{"formula": "Rh₂ZnGe", "sg": "Fm3̄m, no. 225", "xc": "r2SCAN meta-GGA", "volume per atom [Å3/atom]": 13.5}
{"formula": "SrCaCuO₃", "sg": "Imm2, no. 44", "xc": "r2SCAN meta-GGA", "volume per atom [Å3/atom]": 13.5}
{"formula": "Sr3TaN3", "sg": "P63/m", "xc": "r2SCAN meta-GGA", "volume per atom [Å3/atom]": 21.2}
{"formula": "La3Co2Ga9", "sg": "Immm", "xc": "r2SCAN meta-GGA", "volume per atom [Å3/atom]": 19.0}
{"formula": "SrAcScO4", "sg": "I4mm", "xc": "r2SCAN meta-GGA", "volume per atom [Å3/atom]": 15.1}
{"formula": "Rh₆In₃Sn₂B₂", "sg": "P6̄2m, no. 189", "xc": "r2SCAN meta-GGA", "volume per atom [Å3/atom]": 16.1}
{"formula": "L12 Cu₃Al", "sg": "Pm3̄m, no. 221", "xc": "r2SCAN meta-GGA", "volume per atom [Å3/atom]": 12.1}
{"formula": "ZrPd₆Al₅", "sg": "Cmmm, no. 65", "xc": "r2SCAN meta-GGA", "volume per atom [Å3/atom]": 15.0}